First-principles data

At the r2SCAN meta-GGA level, the hydrogen–carbon complex (H_i–C_i) in diamond cubic Si (μ_tot(q = +1) = 0 μB, μ_tot(q = 0) = 1 μB) (remark: this method missed its lab check) shows an ε(0/+) − Ev of 0.31 eV and an Ec − ε(0/+) of 0.46 eV.
According to r²SCAN+rVV10 + spin-orbit coupling, a single O atom adsorbed on the Se side of free-standing 2H Janus MoSSe monolayer (remark: such values missed their lab check) has an ε(-/0) − Ev of 2.12 eV, an Ec − ε(-/0) of -0.52 eV and a vacuum-aligned ε(0/-1) of -3.70 eV.
At the HSE06 hybrid DFT level, P on Si's site in α-quartz SiO2 (P3221) (net spin 1 μB at charge 0 and 0 μB at charge -1, in a metastable form at charge 0) (remark: one charge is never the lowest (negative U)) shows an ε(-/0) − Ev of 5.32 eV and an Ec − ε(-/0) of 2.50 eV.
At the HSE06 hybrid DFT level, cerium incorporated on the zirconium sublattice (CeZr) in monoclinic HfZrO4 (P21) (ordered alloy) (remark: less sure for a partly filled d or f shell; the host's gap may be too narrow; not checked against measurements) shows an ε(-/0) − Ev of 3.47 eV and an Ec − ε(-/0) of 2.28 eV.
According to r2SCAN meta-GGA, Ag on Hf's site in monoclinic HfO2 (P21/c) (in its lowest form at each charge) (remark: not checked against measurements) has an ε(2-/-) − Ev of 1.57 eV, a shift per unit pressure of the (-1/-2) defect level measured from the valence band edge, ET − EV of 27 meV/GPa and a pressure dependence of the (-1/-2) level depth below EC, d(EC − ET)/dP of -21 meV/GPa.
At the r²SCAN+rVV10 with HSE06 band edges + a hydrogenic model with r²SCAN's band mass level, interstitial zinc (Zn_i) in rhombohedral Sb2Te3 (R-3m) (remark: an unsure finite-size correction; a lower state may be missing; spin-orbit coupling matters here, and is left out; this method missed its lab check) shows an ε(+/2+) − Ev of 0.43 eV, an Ec − ε(+/2+) of 0.00 eV, an ε(0/+) − Ev of 0.43 eV and an Ec − ε(0/+) of 0.00 eV.
At the r²SCAN with HSE06 band edges level, interstitial Ni in YAl3N4 (Cm) (an ordered alloy) (remark: a lower state may be missing; less sure for a partly filled d or f shell; an unsure finite-size correction; the carriers may be the host's own; a charge may not be stable; the host's gap may be too narrow) shows an ε(2+/3+) − Ev of 0.32 eV and an Ec − ε(2+/3+) of 3.39 eV.
At the r²SCAN with HSE06 band edges level, Re on C's site in 3C-SiC (F-43m) (remark: spin-orbit coupling matters here, and is left out; less sure for a partly filled d or f shell) shows an ε(+/2+) − Ev of 0.88 eV, an Ec − ε(+/2+) of 1.35 eV, an ε(0/+) − Ev of 1.93 eV and an Ec − ε(0/+) of 0.30 eV.
At the DD-r²SCAN level, the vacancy–silicon complex (VN–SiGa) in wurtzite GaN (μ_tot(q = +2) = 0 μB, μ_tot(q = +1) = 1 μB) (remark: the pair isn't bound at some charges) shows an ε(+/2+) − Ev of 2.48 eV and an Ec − ε(+/2+) of 1.21 eV.
According to HSE06 hybrid DFT, iridium incorporated on the zirconium sublattice (IrZr) in monoclinic ZrO2 (most stable geometry for each charge state) (remark: not checked against measurements) has an ε(-/0) − Ev of 2.61 eV, a shift per unit pressure of the (0/-1) defect level measured from the valence band edge, ET − EV of 10 meV/GPa and a pressure dependence of the (0/-1) level depth below EC, d(EC − ET)/dP of -14 meV/GPa.
According to dielectric-dependent range-separated hybrid r²SCAN, Pd_Te in free-standing monolayer 2H-MoTe2 (remark: such values missed their lab check) has an ε(-/0) − Ev of 1.50 eV, an Ec − ε(-/0) of 0.41 eV and a vacuum-aligned ε(0/-1) of -3.90 eV.
According to dielectric-dependent range-separated hybrid r²SCAN, CH group replacing one S atom in a suspended 1T-SnS2 monolayer (remark: one charge is never the lowest in HSE06 (negative U); such values missed their lab check) has an ε(0/+) − Ev of 1.80 eV, an Ec − ε(0/+) of 1.79 eV, a vacuum-aligned ε(+1/0) of -6.23 eV, an ε(-/0) − Ev of 1.54 eV, an Ec − ε(-/0) of 2.05 eV and a vacuum-aligned ε(0/-1) of -6.49 eV.
At the DD-r²SCAN level, antimony incorporated on the gallium sublattice (SbGa) in monoclinic InGaZnO4 (P2/m) (ordered-cation model, N↑ − N↓ equivalent to 0 μB at q = +2 and 1 μB at q = +1) (remark: one charge is never the lowest (negative U)) shows an ε(+/2+) − Ev of 3.33 eV and an Ec − ε(+/2+) of 0.75 eV.
According to dielectric-dependent range-separated hybrid r²SCAN, O2 on S's site in free-standing monolayer GaS (remark: such values missed their lab check) has an ε(-/0) − Ev of 3.98 eV, an Ec − ε(-/0) of 0.31 eV and a vacuum-aligned ε(0/-1) of -3.36 eV.
At the DD-RSH-CAM level, P on S's site in zinc-blende CdS (F-43m) (remark: a charge may not be stable; this method missed its lab check) shows an ε(2+/3+) − Ev of 0.16 eV, an Ec − ε(2+/3+) of 2.52 eV, an ε(+/2+) − Ev of 0.76 eV, an Ec − ε(+/2+) of 1.92 eV, an ε(0/+) − Ev of 0.99 eV and an Ec − ε(0/+) of 1.69 eV.
At the HSE06 hybrid DFT level, arsenic incorporated on the selenium sublattice (AsSe) in zinc-blende ZnSe (F-43m) (remark: the host's gap may be too narrow; not checked against measurements) shows an ε(-/0) − Ev of 0.61 eV and an Ec − ε(-/0) of 1.82 eV. In experiments on ZnSe (F-43m), the defect level above the valence band is 0.7 eV (for As, acceptor, on Se site) and the defect level above the valence band is 105 meV (for As, acceptor, Se site, approximate).
According to DD-r²SCAN, sodium incorporated on the indium sublattice (NaIn) in cubic In2O3 (most stable geometry for each charge state) (remark: its two charges lie on unlike sites or axes; not checked against measurements) has an ε(2-/0) − Ev of 1.92 eV, a shift per unit pressure of the (0/-2) defect level measured from the valence band edge, ET − EV of 10 meV/GPa and a pressure dependence of the (0/-2) level depth below EC, d(EC − ET)/dP of 26 meV/GPa.
At the rev-vdW-DF2 level, O2 group replacing one S atom in a suspended 1T-HfS2 monolayer (remark: a shallow level, mostly set by the cell's size; depends on the cell's size; one charge is never the lowest in HSE06 (negative U); such values missed their lab check) shows an ε(2-/-) − Ev of 0.61 eV, an Ec − ε(2-/-) of 0.61 eV and a vacuum-aligned ε(-1/-2) of -5.90 eV.
According to HSE06 + a hydrogenic model with r²SCAN's band mass, Se on As's site in zinc-blende InAs (F-43m) (remark: spin-orbit coupling matters here, and is left out; this method missed its lab check) has an ε(0/+) − Ev of 0.43 eV and an Ec − ε(0/+) of 0.00 eV.
According to DD-RSH-CAM, ruthenium incorporated on the silicon sublattice (RuSi) in sinoite (Si2ON2) (remark: less sure for a partly filled d or f shell; the carriers may be the host's own; a charge may not be stable; the host's gap may be too wide) has an ε(+/2+) − Ev of 0.54 eV, an Ec − ε(+/2+) of 7.57 eV, an ε(4-/3-) − Ev of 7.25 eV and an Ec − ε(4-/3-) of 0.86 eV.
According to HSE06 hybrid DFT, C on N's site in wurtzite AlN (P63mc) (remark: the host's gap may be too narrow; not checked against measurements) has an ε(0/+) − Ev of 0.68 eV, an Ec − ε(0/+) of 4.92 eV, an ε(-/0) − Ev of 1.67 eV and an Ec − ε(-/0) of 3.93 eV.
According to r2SCAN meta-GGA, substitutional N on the O site in amorphous In-Zn-O (In:Zn = 1:1) (O site with d(O–Zn) = 1.93 Å and d(O–In) = 2.11, 2.13, 2.62 Å in the defect-free cell) (remark: a learned potential made the glass; not checked against measurements, and a related check on crystals missed; one site in one model) has an ε(-/+) − Ev of 0.35 eV.
At the PBEsol on r²SCAN geometries level, an Mo atom inserted into amorphous Zn2SiO4 (averaged over the lowest-energy site in each cell) (remark: not checked against measurements; a learned potential made the glass; an electronic state is unsure; a charge between them is left out, as it didn't stay on the guest) shows an ε(+/3+) − Ev of 1.66 eV.
According to r2SCAN meta-GGA, Y interstitial in hydrogenated amorphous silicon nitride (a-SiN:H, 20 at.% H) (averaged over the lowest-energy site in each cell) (remark: not checked against measurements; the glass is a bond-switching model; the guest binds to a flaw of the glass in some cells) has an ε(0/+) − Ev of 3.33 eV.